First-principles data

transition-state theory on HSE06-D3(BJ)//r2SCAN+rVV10 with a ωB97M-V cluster correction gives the reaction Si2H6(g) → Si2H5* + H* (dissociative adsorption) at the two atoms of one dimer (bare Si and bare Si) on Br/Si(001)-(2×1), Br-covered everywhere but the reaction site (surface cell area 2.36 nm²) (remark: r2SCAN+rVV10 missed its lab check on barriers) a log k (base 10, s⁻¹) referenced to the adsorbed state, T = 800 °C of 11.1 and a log k (base 10, s⁻¹) referenced to the adsorbed state, T = 1000 °C of 11.3.